According to HSE06 hybrid DFT, CsSrP (P4/nmm) (on the lattice of CsCaP) has a ⟨dNN⟩ of 3.144 Å and a mean distance between the strontium site and the 4 closest atoms of 2.995 Å. According to DFT (PBEsol), Pd5Pt (P-62m) (keeping the PtAg5 lattice) has a ⟨dNN⟩ of 2.819 Å and a mean distance between the palladium site and the 12 closest atoms of 2.848 Å. According to r2SCAN meta-GGA, epsilon-SnCu3 (Pmmn) (sheared by +2.4% between the [100] and [010] axes) has a ⟨dNN⟩ of 2.606 Å, a shortest Sn nearest-neighbour distance of 2.682 Å and a distance from tin to the furthest atom in its first coordination sphere of 2.766 Å. According to r2SCAN+D3(BJ), Hf2ZrSn2S10 (P-3m1) (on the lattice of Hf2ZrSn2Se10) has a ⟨dNN⟩ of 2.592 Å and a mean distance between the sulfur site and the 3 closest atoms of 2.592 Å.